DFT results

Q: What does BEEF-vdW give for Ca2As3PN8 (P1)?
A: The heat of formation is -0.2 eV per atom.

Task: estimate the r2SCAN+D3(BJ) result for Ba3GeS3O2 (Cmm2).
Answer: electron effective mass 0.77 m_e